Compound & Symmetry & System & Theory & Remark & Result \\
\hline
BN & F$\bar{4}$3m & in tension along [111], other stresses relaxed & r2SCAN & - & lowest vibrational frequency of a small supercell strained 8.8% in tension (rigid translations removed, imaginary shown as negative) 14.55 THz \\
initially bare rutile SnO2(110), after replacing 4.7 O per nm² by 2 Cl each & - & reaction O(surface) + Cl2(g) → 2 Cl(surface) + 1/2 O2(g), 1.29 nm² cell & rev-vdW-DF2//r2SCAN+rVV10 & not checked against measurements; sensitive to the slab's thickness & mean differential reaction energy over the range from zero to this coverage -0.80 eV \\
gaseous ReS3⁻ & - & singlet, anion of: rhenium trisulfide & ωB97X-D3(BJ) & - & Re(center)–S(ligand) distance 2.106 Å; S–Re–S valence angle 120 deg \\
amorphous InGaZnO_x (In/Ga/Zn molar ratio 4/1/1) & - & O atom (bonded to 3 In and 1 Zn at 1.87 to 2.44 Å), defect-free, quenched sample 1 & HSE06 on r2SCAN geometries & such values missed their lab check; a learned potential made the glass & nuclear quadrupole coupling constant C_Q of ¹⁷O 2.70 MHz \\
In$_2$O$_3$ (amorphous) & - & In atom (bonded to 6 O; 3.25 Å from the defect) at interstitial H (charge +1; as a hydroxyl; nearest metals In at 2.6 Å, In at 2.6 Å, In at 2.9 Å, In at 3.0 Å and In at 3.2 Å) & HSE06 on r2SCAN geometries & such values missed their lab check, which had only other elements; a learned potential made the glass & ¹¹⁵In C_Q 270 MHz \\
amorphous InGaZnO_x (In/Ga/Zn molar ratio 1/3/2) & - & O atom (neighbours Ga at 1.87 Å (which has 5 O), Ga at 1.90 Å (4 O), Zn at 1.98 Å (4 O); 3.96 Å from the defect) at an O vacancy (charge +2; the missing O was bonded to 1 In, 1 Ga and 1 Zn; nearest metals In at 2.2 Å, Ga at 2.5 Å, Zn at 2.7 Å, Zn at 3.0 Å and Ga at 3.8 Å), 1 eV broadening, energy scale calibrated to ZnO's measured peak & r2SCAN with a full core hole & not checked against measurements; a learned potential made the glass; includes a lasting rearrangement of the glass & O K-edge absorption cross section at the 1st of 2 peaks 1.33 Mb; X-ray absorption cross-section σ at the 2nd of 2 O K-edge peaks 0.62 Mb \\
hydroxylated β-Ga$_2$O$_3$(010) slab carrying 5.8 bridging and 5.8 terminal OH groups per square nanometer & - & band of the bend of OH bonded to Ga (mixed with the bend of OH bonded to two Ga; the 4th highest in wavenumber of 4 such; 2 modes per cell), 1.4 nm² cell & rev-vdW-DF2 & not checked against measurements & IR intensity per cell from the dynamic dipole normal to the surface 12 km/mol \\
diamond cubic Si & Fd-3m & B on Si's site next to N on Si's site, charge 0, C3v symmetry, local vibrational mode: the highest of 2, 2-fold degenerate & r2SCAN & - & harmonic wavenumber 698 cm⁻¹; harmonic vibrational frequency (64-site supercell, single k-point) 697 cm⁻¹; harmonic vibrational frequency with the defect's ¹¹B replaced by ¹⁰B 725 cm⁻¹ \\
isolated system of one neutral rhodium atom and one neutral iodine atom & - & lowest electronic state found & scalar-relativistic r2SCAN & - & energy of the HOMO with the atoms 0.8 Å apart -5.35 eV; energy of the HOMO with the atoms 0.9 Å apart -5.17 eV; energy of the HOMO with the atoms 1 Å apart -5.56 eV; energy of the HOMO with the atoms 1.1 Å apart -5.79 eV; energy of the HOMO with the atoms 1.2 Å apart -5.22 eV; energy of the HOMO with the atoms 1.3 Å apart -4.80 eV \\
single Fe atom on freestanding GaSe monolayer with one Se vacancy in the top Se layer & - & - & r2SCAN+rVV10 & not checked against measurements; leaving the opening costs more & penetration barrier through the sheet from the most stable site 2.64 eV \\
gaseous Sn(NH2) & - & name: amidotin & B2GP-PLYP-D3(BJ)//ωB97X-D3(BJ) & not checked against measurements & ionisation energy (vertical) 6.58 eV; adiabatic ionization potential 6.56 eV; vertical EA 0.32 eV; adiabatic electron affinity (EA_a) 0.51 eV; anion vertical detachment energy 0.71 eV \\
SiGe oxide etching by aqueous HF plus H$_3$O⁺ (cluster Ge(OH)$_3$-OSi(OH)$_3$, Ge-O bond broken) & - & 3 further explicit waters, etchant at 1 mol/L, its parts already together, associative path & ωB97M-V/SMD//B3LYP-D4 & this method missed its lab check & activation free energy at 25 °C (largest rise from the reactants or any earlier minimum) 30.8 kJ mol⁻¹; per-bond log10 TST rate (rate in s⁻¹) for 1 M preassociated etchant at T = 25 °C 7.4 \\
gas-phase reaction Ru(PF3)4 → Ru(PF3)3 + PF3 & - & - & PBE0-D3(BJ) & - & Ru-P bond length to the leaving ligand in the reactant 2.236 Å; total Wiberg-Mayer bond index to the leaving ligand 0.72; relaxed force constant of the breaking bond 191 N/m; q$_{Bader}$(LG), reactant (LG = leaving group) 0.03 e; electronic dissociation energy to unrelaxed fragments 217 kJ mol⁻¹ \\
reduced-density amorphous InGaZnO$_4$ (ρ = 5.53 g cm⁻³) & - & O atom (neighbours Ga at 1.85 Å (which has 4 O), Zn at 1.92 Å (4 O), In at 2.14 Å (5 O), Zn at 2.42 Å (3 O); 2.54 Å from the defect) at an O vacancy (charge 0; the missing O was bonded to 1 Ga and 2 Zn; nearest metals Zn at 1.7 Å, Ga at 1.9 Å, Zn at 2.5 Å, Zn at 3.3 Å and Ga at 3.8 Å) & HSE06 ΔSCF on r2SCAN geometries & not checked against measurements; a learned potential made the glass; it may ionize in a larger cell & ΔBE(O 1s) relative to the O mean in the defect-free film 0.20 eV \\
amorphous Si3N4 with 4.3 NH2 and 4.3 NH per nm² & - & reaction N-H* + Mo(NtBu)2(NMe2)2 → N-Mo(NtBu)2(NMe2)* + HNMe2 (Mo(NtBu)2(NMe2)2 = bis(tert-butylimido)bis(dimethylamido)molybdenum), 2.33 nm² cell & r2SCAN+rVV10 & not checked against measurements; its edge-sharing tetrahedra may be unusually reactive; one patch of a glass that a learned potential made; the slab has a lower form & reaction energy to the fully separated products, referenced to the separated reactants -0.75 eV \\
T-phase (P4mm) PbTiO$_3$ (001) layer between two grounded Pt (001) contacts & - & 17 cation planes thick, ending in PbO, fcc Pt strained to fit the film, abrupt single-domain model, with Sr in place of all the outermost cations at its top interface, polarized toward the top interface & HSE06 band edges on the r2SCAN+rVV10 line-up & this method missed its lab check; carriers spilled into the film in r2SCAN+rVV10, so barriers and fields reflect a pinned band edge, not the interface & electron Schottky barrier height with polarization pointing away from the interface 1.60 eV; electron barrier height for polarization directed toward the interface 0.16 eV; E$_F$ − E$_V$ at the interface that the polarisation points away from 1.27 eV; hole barrier Φ$_h$ at the interface with positive bound polarization charge 2.71 eV \\
CuSrP & P6$_3$/mmc & r2SCAN structure & PBEsol & it has a gap, or nearly one, in some functional, so may be no metal & product of bulk resistivity and electron mean free path for current along a, with constant mean free path 87.9 ×10⁻¹⁶ Ω m²; (ρ₀λ)_c, constant mean free path 284 ×10⁻¹⁶ Ω m²; ρ·λ (constant-MFP model, with ρ taken as 3/Tr σ) 114 ×10⁻¹⁶ Ω m² \\
HfO$_2$ (Pca2₁) doped with Zr at 25% of the cation sublattice & - & stress-free, one quasi-random Hf24Zr8O64 cell, uniform polarization reversal through the tetragonal structure & HSE06 on r2SCAN+rVV10 geometries & - & calculated electronic band gap (at the transition state) 6.17 eV \\
the gas-phase reaction WF6 + Si(NH2)4 → W(NHSi(NH2)3)F5 + HF & - & second reactant: a molecular model of an amino group; surface modeled: silicon nitride & PBE0-D3(BJ)//ωB97X-D3(BJ) & not checked against measurements & ΔH$_{rxn}$ at 298 K 27.4 kJ mol⁻¹ \\
wurtzite Al$_{0.75}$Sc$_{0.25}$N alloyed with Lu at 2.08% of the cation sites & - & stress-free, one quasi-random Al35Sc12LuN48 cell & r2SCAN+rVV10 & - & mean q$_B$(Al) 2.49 e; mean q$_B$(Sc) 1.88 e; mean q$_B$(Lu) 1.91 e; mean q$_B$(N) -2.33 e \\
otherwise bare Ge(001)-(2×1) & - & reaction SiH2* → SiH* + H* (decomposition of an adsorbed fragment; the group's H moves to a surface Ge atom that is bonded to its site) bridging neighbouring atoms of two dimers in one row (Ge and Sn), 2.56 nm² cell & transition-state theory on RPBE//r2SCAN+rVV10 & r2SCAN+rVV10 missed its lab check on barriers; the surface rearranged as it relaxed & log₁₀ of the first-order rate constant for crossing the barrier from the start of the path, in s⁻¹, at 300 °C 6.1; log₁₀ of the first-order rate constant for crossing the barrier from the start of the path, in s⁻¹, at 400 °C 7.1; log₁₀ of the first-order rate constant for crossing the barrier from the start of the path, in s⁻¹, at 500 °C 7.9 \\
polar orthorhombic (Pca21) ZrO2 with Fe on 6.25% of the cation sites and compensating vacancies on 1.56% of the O sites & - & stress-free, one quasi-random Zr30Fe2O63 cell, single domain, axis 1 the long one and 3 along the polarization as counted from fluorite & LDA & not checked against measurements & piezoelectric strain constant d$_{33}$ -2.5 pm/V; piezoelectric strain constant d$_{31}$ 0.5 pm/V; piezoelectric strain constant d$_{32}$ -3.6 pm/V; piezoelectric strain constant d$_{15}$ -1.1 pm/V; piezoelectric strain constant d$_{24}$ 12.7 pm/V; effective piezoelectric coefficient d33,f of a clamped film along c -3.64 pm/V \\
O vacancy near the Al$_2$O$_3$/4H-SiC(0001) interface & - & 3.1 Å into the amorphous Al2O3 from interface 2, the C face, (000-1), of 4H-SiC against Al2O3, at a site bonded to 3 Al & HSE06 & one site in one model & integrated spin density in charge state +2 0.00 Bohr magnetons; d$_{min}$(Al–Al) across the vacancy, q = +2 3.12 Å \\
surface reaction chd(ads) → cyclo[CH$_2$CHCHCHCHCH](ads) + H(ads) on Co(0001) & - & chd: 1,3-cyclohexadiene & harmonic transition-state theory on RPBE//rev-vdW-DF2 & - & base-10 logarithm of the forward reaction rate constant in s⁻¹ at 200 °C 11.3; base-10 logarithm of the forward reaction rate constant in s⁻¹ at 300 °C 11.6; base-10 logarithm of the forward reaction rate constant in s⁻¹ at 400 °C 11.8; log10 k$_b$ (s⁻¹ per site, unit coverages) at 300 °C 7.4; common logarithm of the reaction probability per molecule striking the surface from the gas at 300 °C -6.5 \\
Ge(100)-(2×1), with one OH and one H on each dimer, and every OH on the same side of the row & - & band of the Ge-H stretch of GeH bonded to three Ge (3 modes per cell) at the reacting site before the step O-H* + HfCl4 → O-HfCl3* + HCl, 1.3 nm² cell & r2SCAN+rVV10 & not checked against measurements; this method's intensities are noisy on Si and Ge, and weak ones by twofold or more & IR intensity per cell from the dynamic dipole normal to the surface 70 km/mol \\
non-crystalline Ga-Zn oxide of metal composition Ga:Zn = 5:1 & - & O atom (bonded to 2 Ga at 1.79 Å), defect-free, quenched sample 2 & r2SCAN & such values missed their lab check; a learned potential made the glass & nuclear quadrupole coupling constant C_Q of ¹⁷O -5.42 MHz; η (EFG) 0.76 \\
reaction HfF$_4$(OH$_2$)(g) + e⁻ → HfF$_4$⁻(g) + H$_2$O(g) & - & - & ωB97M-V//ωB97X-D3(BJ) & not checked against measurements & thermochemical threshold at 0 K 0.37 eV \\
electron-induced loss of a singly charged chlorine cation from gas-phase YCl$_3$(C$_2$H$_4$) leaving neutral YCl$_2$(C$_2$H$_4$) and 2 free electrons & - & - & r2SCAN-D4//ωB97X-D3(BJ) & not checked against measurements & thermochemical threshold at 0 K 17.69 eV \\
gaseous ZrCl3(OMe) & - & name: trichloro(methoxo)zirconium & binary-encounter-Bethe (BEB) theory on Hartree-Fock orbitals with an ωB97M-V threshold & not checked against measurements; Hartree-Fock's electronic state may differ from DFT's & total electron-impact ionization cross section at 100 eV 16.1 Å²; total electron-impact ionization cross section at 200 eV 12.9 Å²; total electron-impact ionization cross section at 500 eV 7.57 Å²; total electron-impact ionization cross section at 1000 eV 4.59 Å² \\
chlorine incorporated in place of oxygen in an amorphous oxide of In, Ga and Zn in the atomic ratio 2:1:1 & - & charge +1, as a chloride ion, with Cl bonded to Zn at 2.36 Å, In at 2.52 Å & r2SCAN & a learned potential made the glass & highest local vibrational mode frequency of the defect (harmonic, frozen host) 257 cm⁻¹; Bader charge on that Cl atom -0.66 e \\
Al$_7$GaN$_8$ & Cm & Zr substitutional on Al, an ordered alloy, on the 4b site with 4 N neighbours at a mean 1.89 Å & DD-RSH-CAM & less sure for a partly filled d or f shell; a lower state may be missing; this method missed its lab check & donor level (+/0) above E$_v$ 5.10 eV; donor ionization energy (+/0) 0.89 eV \\
the reaction Al(acac)I2* → Al(acac)I* + I* on Al/Rh-terminated RhAl(110) & - & acac: acetylacetonate & r2SCAN+rVV10//rev-vdW-DF2 & the same calculation in rev-vdW-DF2 missed its lab check; an adsorbate has partly split; the barrier may be too low, as DFT didn't follow the whole path & forward barrier E$_a$,fwd, referenced to the adsorbed reactant 0.20 eV \\